First-principles data

1. post-reaction complex of the ligand exchange SiF₃CH₂CH₃ + Zn(C₂H₅)₂ → SiF₂(CH₂CH₃)₂ + Zn(C₂H₅)F in the gas phase, singlet: ωB97X-D3(BJ) separation of the zinc and fluorine atoms between which the reaction forms a bond 1.79 angstrom, zinc-fluorine bond order from Mayer analysis for the bond that the reaction forms 0.70